Simulation summary

According to ωB97X-D3(BJ), gaseous Pt(MeCp)(CH3)2Br has an electric dipole magnitude of 5.14 D.